[SevenNet-l3i5 (machine-learned potential)] sodium lithium fluoride Na5LiF6 in P-3m1, neutral fluorine vacancy defect (site 2 of 3), 36-atom cell, from the pure elements: ΔEf = 5.31 eV
[PBEsol] ScInN2 in P-1, neutral Sc vacancy (site 1 of 2), 24-atom cell, from the pure elements (remark: doubtful: it relaxed to a cell whose proportions differ from the given one's by over 8%): ΔEf = 9.13 eV
[PET-OMat-S (machine-learned potential)] L21 MnRh2Ti, neutral manganese on the rhodium site, 32-atom cell, from the pure elements: ΔEf = 1.05 eV
[r²SCAN] scandium indium aluminum nitride Sc2InAl3N6 in Cm, neutral indium on the aluminum site (site 2 of 3), 36-atom cell, from the pure elements: ΔEf = 3.50 eV
[SevenNet-l3i5+D3(BJ) (machine-learned potential)] LaYAl2O6 in R32, neutral Y vacancy, 40-atom cell, from the pure elements: ΔEf = 11.88 eV
[LDA] GeSi3C3Sn in P3m1, neutral silicon vacancy defect (site 1 of 3), 32-atom cell, from the pure elements: ΔEf = 4.11 eV
[MACE-MPA-0 (machine-learned potential)] Al4As3Sb in Cm, neutral Al vacancy (site 2 of 4), under +1.2% of biaxial strain in the (10-10) plane (on the ordered crystal's own axes), 32-atom cell, from the pure elements: ΔEf = 3.26 eV
[LDA] TiSn2S6 in P-3m1, neutral S-on-Sn antisite, 36-atom cell, from the pure elements (remark: doubtful: it includes the strain energy of another functional's geometry): ΔEf = 2.25 eV
[PBE] Si2CGe in Pmm2, neutral germanium vacancy defect, 32-atom cell, from the pure elements: ΔEf = 0.25 eV
[PBE] antifluorite Na2Te, neutral sodium vacancy defect, 24-atom cell, Te-rich: ΔEf = 1.13 eV
[SevenNet-l3i5+D3(BJ) (machine-learned potential)] MoSSe in P-6m2, neutral hydrogen interstitial, 24-atom cell, from the pure elements: ΔEf = 1.79 eV
[LAK] GeSi2 in P3m1, neutral Si vacancy (site 3 of 8), 48-atom cell, Ge-rich (remark: doubtful: it includes the strain energy of another functional's geometry): ΔEf = 3.78 eV